First-principles data

B1 NaF was studied in PBE+D3, where its mh* (harmonic average over directions) equals 2.417 m_0.
Within PW91, rock-salt SrS is found to have a mh* (harmonic average over directions) of 0.522 m_0.
When unstrained AlN (P63mc) is measured, the shear modulus is 131 GPa and the Young's modulus is 350 GPa (typical value). 2H-AlN (+0.5% biaxial strain in the (10-10) plane) was studied in DFT-PBEsol, where its mh* (harmonic average over directions) equals 0.648 m_0, its Hill shear modulus equals 119.3 GPa, its Hill-averaged Young's modulus equals 297.7 GPa, its energy relative to the unstrained structure equals 0.621 meV/atom and its avg. in-plane stress (+ = tension) equals 1.966 GPa.
ordered Mg₀.₅Zn₀.₅O (space group R3̄m, #166) was studied in DFT (LDA), where its mh* (harmonic average over directions) equals 1.056 m_0.
Within DFT-PBEsol, HfNiGe (space group F4̄3m, #216) is found to have a mh* (harmonic average over directions) of 0.531 m_0, a Hill shear modulus of 91.02 GPa, a Hill-averaged Young's modulus of 229.5 GPa, a C11 of 275.5 GPa and a C12 of 101.9 GPa.
rhombohedral GeSe was studied in DFT-r2SCAN (remark: doubtful), where its mh* (harmonic average over directions) equals 0.213 m_0.
Within PBEsol+D3, cubic Li₃Sb (+1.6% uniaxial strain along [110], other dimensions held) is found to have a mh* (harmonic average over directions) of 0.268 m_0, an energy relative to the unstrained structure of 1.256 meV/atom and an axial stress under uniaxial loading (tensile positive) of 1.489 GPa.
ordered Sc₀.₅Ga₀.₅N (space group P3m1, #156) (on the lattice of ScInN2) was studied in r2SCAN+SOC (remark: doubtful), where its mh* (harmonic average over directions) equals 0.522 m_0.
Within DFT (LDA), AlBN₂ (space group P4̄m2, #115) (+4.5% shear strain between [001] and [100]) is found to have a mh* (harmonic average over directions) of 1.263 m_0.
Within DFT-PBEsol, MgGeN₂ (space group R3̄m, #166) is found to have a mh* (harmonic average over directions) of 0.716 m_0, a Hill shear modulus of 152.7 GPa, a Hill-averaged Young's modulus of 364.4 GPa, a C11 of 454.8 GPa and a C12 of 114.2 GPa.
Within DFT (LDA), YScN2 (space group P3m1) is found to have a mh* (harmonic average over directions) of 0.434 m_0.
Within DFT-PBEsol, KLaS₂ (space group R3̄m, #166) (at 1.5 GPa) is found to have a mh* (harmonic average over directions) of 0.739 m_0.
ordered Mg₀.₅Zn₀.₅Se (space group R3̄m, #166) (+3.38% shear strain between [11-20] and [0001]) was studied in GLLB-SC (remark: doubtful), where its mh* (harmonic average over directions) equals 0.563 m_0.
β-cristobalite SiO2 (space group I-42d) was studied in mBJ (remark: doubtful), where its mh* (harmonic average over directions) equals 3.810 m_0.
Within rSCAN, Na₄HCl₃ (space group Pm3̄m, #221) (remark: doubtful) is found to have a mh* (harmonic average over directions) of 4.534 m_0.
Within PBEsol+D3(BJ), K₃OI (space group Pm3̄m, #221) (at 4 GPa) is found to have a mh* (harmonic average over directions) of 1.071 m_0.
B₂NP (space group P3m1, #156) (+1.5% biaxial strain in the (0001) plane, other dimensions held) was studied in GFN1-xTB (tight binding), where its mh* (harmonic average over directions) equals 0.365 m_0, its energy relative to the unstrained structure equals 6.207 meV/atom and its avg. in-plane stress (+ = tension) equals 7.096 GPa.
Within DFT-PBEsol, ordered Rb₀.₇₅K₀.₂₅H (space group Pm3̄m, #221) is found to have a mh* (harmonic average over directions) of 0.782 m_0, a Hill shear modulus of 9.52 GPa, a Hill-averaged Young's modulus of 22.95 GPa, a maximum zone-centre vibrational frequency of the computational cell of 605.0 1/cm, a mixing energy relative to KH and RbH in the Fm3̄m structure of 5.699 meV/atom and a ν (Hill average) of 0.206.
Within DFT-PBE, antifluorite Rb₂Se (+2.4% biaxial strain in the (001) plane) (remark: doubtful) is found to have a mh* (harmonic average over directions) of 2.592 m_0.
B3 AlP was studied in DFT-PBE, where its mh* (harmonic average over directions) equals 0.347 m_0.
antifluorite Na2Se (space group Fm-3m) (at 2 GPa) was studied in TASK, where its mh* (harmonic average over directions) equals 1.214 m_0.
Within DFT-PBE, AlB2N2P (space group I-4m2) is found to have a mh* (harmonic average over directions) of 0.393 m_0, a Hill shear modulus of 163.7 GPa, a Hill-averaged Young's modulus of 388.7 GPa, a C11 of 457.0 GPa and a C12 of 28.99 GPa.
half-Heusler HfPtGe was studied in DFT (LDA), where its mh* (harmonic average over directions) equals 0.323 m_0, its Hill shear modulus equals 67.71 GPa, its Hill-averaged Young's modulus equals 179.8 GPa, its C11 equals 238.3 GPa and its C12 equals 141.8 GPa.
K₄ZnAs₂ (space group R3̄m, #166) (at 1.5 GPa) was studied in DFT-r2SCAN (remark: doubtful), where its mh* (harmonic average over directions) equals 2.389 m_0.
Within SCAN, GeSi3 (space group P3m1) (-1% uniaxial strain along [0001]) is found to have a mh* (harmonic average over directions) of 0.220 m_0, an energy relative to the unstrained structure of 1.412 meV/atom and an axial stress under uniaxial loading (tensile positive) of -2.122 GPa.
Within DFT (LDA), Ca₃SbCl₃ (space group Pm3̄m, #221) is found to have a mh* (harmonic average over directions) of 0.306 m_0, a Hill shear modulus of 25.17 GPa, a Hill-averaged Young's modulus of 62.19 GPa, a C11 of 96.28 GPa and a C12 of 10.58 GPa.
B2AsSb (space group R3m) (+1.5% uniaxial strain along [0001]) was studied in RPBE, where its mh* (harmonic average over directions) equals 0.220 m_0, its energy relative to the unstrained structure equals 2.845 meV/atom and its axial stress under uniaxial loading (tensile positive) equals 3.687 GPa.
LiZnP (space group F4̄3m, #216) (at 8 GPa) was studied in DFT-r2SCAN, where its mh* (harmonic average over directions) equals 0.246 m_0.
Within rev-vdW-DF2, SrFI (space group P4/nmm, #129) (remark: doubtful) is found to have a mh* (harmonic average over directions) of 0.894 m_0.
Within DFT-PBEsol, GaB2N2P (space group I-4m2) (+1.2% biaxial strain in the (001) plane) is found to have a mh* (harmonic average over directions) of 0.341 m_0, a Hill shear modulus of 158.8 GPa, a Hill-averaged Young's modulus of 377.0 GPa, a C11 of 421.7 GPa and a C12 of 33.43 GPa.
Within LDA (VWN), antifluorite Li2Te (space group Fm-3m) (-1.2% uniaxial strain along [111]) is found to have a mh* (harmonic average over directions) of 0.449 m_0.
zinc-blende BeSe (space group F-43m) (-2.25% biaxial strain in the (001) plane) was studied in AM05, where its mh* (harmonic average over directions) equals 0.348 m_0.